Calculated properties

Task: estimate the ωB97X-D3(BJ) result for the transition state of the gas-phase reaction MoH2Cp2 + Si(OCH3)(OSiH3)3 → MoH2(CH3O)Cp + Si(OSiH3)3(cyclo[CHCHCHCHCH]) (singlet path; second reactant: a molecular model of a methoxy group; surface modeled: silica).
Answer: breaking molybdenum–carbon bond distance 2.16 Å, bond order (Mayer) of the Mo–C bond undergoing cleavage 2.02, breaking silicon–oxygen bond distance 1.70 Å, bond order (Mayer) of the Si–O bond undergoing cleavage 0.86, forming Mo–O bond length 2.24 Å and Mo–O Mayer bond order (forming bond) 0.21

Q: What does ωB97X-D3(BJ) give for the vapor-phase conversion of MoCl5 and In(CH3)3 into Mo(CH3)Cl4 and In(CH3)2Cl by exchange of ligands?
A: The Mo-C bond length in the first product (bond formed by the reaction) is 2.09 Å, the Mayer bond index for the Mo-C bond formed in the first product is 1.12, the q_Hirshfeld(Mo) in product 1 is 0.66 e, the r_In–Cl (new bond in product 2) is 2.36 Å, the Mayer bond index for the In-Cl bond formed in the second product is 0.92 and the Hirshfeld charge at the In center of the second product is 0.62 e.

Task: estimate the ωB97X-D3(BJ) result for the gas-phase ligand exchange Mo(CH2CHCH2)Cp(CO)2 + SiH2Cl2 → MoHCp(CO)2 + SiHCl2CH2CHCH2.
Answer: internuclear separation of the reacting Mo–C bond in the first reactant 2.20 Å, MBO(Mo–C) for the reacting bond in the first reactant 1.98, q_Hirshfeld(Mo) in the first reactant 0.38 e, Si–H bond length (reacting bond, second reactant) 1.47 Å, Mayer bond order in reactant 2 of the Si–H bond involved in the reaction 0.94 and net atomic charge of Si in the second reactant from Hirshfeld analysis 0.35 e

Q: What does ωB97X-D3(BJ) give for the transition state of the gas-phase ligand exchange MoCp2Cl2 + AlCl3 → MoCpCl3 + AlCpCl2 (singlet path, step 2 of 2) (remark: spin-contaminated)?
A: The scissile Mo–C bond distance is 3.13 Å, the Mayer bond index of the Mo-C bond that the reaction cleaves is 0.40, the scissile Al–Cl bond distance is 2.23 Å, the Mayer bond index of the Al-Cl bond that the reaction cleaves is 0.71, the Mo-Cl bond distance (bond that forms during the reaction) is 2.46 Å and the Mayer bond order for the molybdenum–chlorine bond established in the course of the reaction is 0.67.

Q: What does ωB97X-D3(BJ) give for the reactant complex of the gas-phase reaction MoH2Cp2 + SiF(OSiH3)3 → MoH2CpF + Si(OSiH3)3(cyclo[CHCHCHCHCH]) (singlet; second reactant: a molecular model of a fluoride; surface modeled: silica)?
A: The scissile Mo–C bond distance is 2.23 Å, the Mayer bond index of the Mo-C bond that the reaction cleaves is 2.47, the scissile Si–F bond distance is 1.59 Å, the Mayer bond index of the Si-F bond that the reaction cleaves is 1.15, the Mo-F bond distance (bond that forms during the reaction) is 4.25 Å and the Mayer bond order for the molybdenum–fluorine bond established in the course of the reaction is 0.00.